compound, space group, theory, remark, result
Rh4Zn3Sn, R-3m, DFT-r2SCAN, -, closest Rh–Zn contact distance 2.55 angstrom; closest Rh–Sn contact distance 2.64 angstrom
RaGaH5, "P21, #4", DFT-r2SCAN, -, energy above the ground-state hull 0.0 meV per atom; atomisation energy per atom 2.59 eV per atom; crystal density 4.78 g/cm³; heat of formation with spin-orbit effects included -0.307 eV per atom
Cu2AsO5, "Cmcm, #63", DFT-r2SCAN, -, magnetic moment 0.00 μB per atom
Mg2Al3VS8, "R-3m, #166", DFT-r2SCAN, -, average volume per atom 19.0 Å^3/atom
Ba2InF7, "P21/c, #14", DFT-HSE06, -, theoretical energy band gap 7.50 eV
ordered CdSe0.2S0.8, "R3m, #160", GW (G0W0@r2SCAN), -, theoretical energy band gap 1.99 eV
Zr4Ru7Ge6, Im-3m, DFT-r2SCAN, -, Drude plasma frequency 0.75 eV; root-mean-square Fermi velocity 1.25 ×10⁵ m/s; product of resistivity and mean free path 119 ×10⁻¹⁶ Ω m²
BaAg3In4, "P4/mmm, #123", DFT-r2SCAN, -, n(Ba 5p) per atom summed over filled states 6.0; normalized first moment of the occupied Ba 5p projected density of states about EF -13.86 eV; n(Ag 4d) per atom summed over filled states 9.8; normalized first moment of the occupied Ag 4d projected density of states about EF -5.13 eV; n(In 5s) per atom summed over filled states 1.3; normalized first moment of the occupied In 5s projected density of states about EF -5.24 eV
SrCaPt2Sn4, "Amm2, #38", DFT-r2SCAN, "metallic, and in good metals electrons carry most of the heat", bulk-to-shear modulus ratio 2.41; vl 3.45 km s⁻¹; shear sound velocity 1.78 km s⁻¹; average sound velocity 2.00 km s⁻¹; Debye temp. 206 K; minimum lattice thermal conductivity κ_min 0.47 W/(m·K)
Ba2CaZn3, "Cmmm, #65", DFT-r2SCAN, -, real relative permittivity (n² − k²) at 633 nm -6.0; imaginary part of the dielectric constant at a wavelength of 633 nm 11
La3In2Al, P-3m1, DFT-r2SCAN, -, σ_abs/V for a small spherical nanoparticle in water at λ = 400–700 nm 17 μm²/μm³; σ_abs/V for a small spherical nanoparticle in water at λ = 700–1350 nm 3.6 μm²/μm³
Nb5Ru10ZnB4, "P4/m, #83", DFT-r2SCAN, -, E_f -0.50 eV per atom
Eu5O4(SeO3)2I3, "C2/m, #12", DFT-r2SCAN, -, "unsigned on-site spin magnetic moment (Eu, w/ SOC) 6.03 Bohr magnetons; total spin magnetic moment with spin-orbit coupling 29.95 μB per formula unit"
CsCaMnCl5, "C2/c, #15", r2SCAN+U+rVV10, -, magnitude of the Ca quadrupole coupling constant 3.03 MHz; maximum calcium nuclear quadrupole resonance (NQR) frequency 0.640 MHz; zz component of the Mn electric-field-gradient tensor in its principal axis system -1.69 ×10²¹ V/m²; ηQ(Mn) 0.76; magnitude of the Mn quadrupole coupling constant 13.5 MHz; maximum manganese nuclear quadrupole resonance (NQR) frequency 3.72 MHz
V5S6, "P-31c, #163", DFT-r2SCAN, -, V 3d PDOS at EF (states/eV/V atom) 0.37; S 3p PDOS at EF (states/eV/S atom) 0.058
NiV2O6 (nickel metavanadate), "C2/m, #12", r2SCAN+U, -, separation of the two highest valence bands in the VBM spin channel 0.28 eV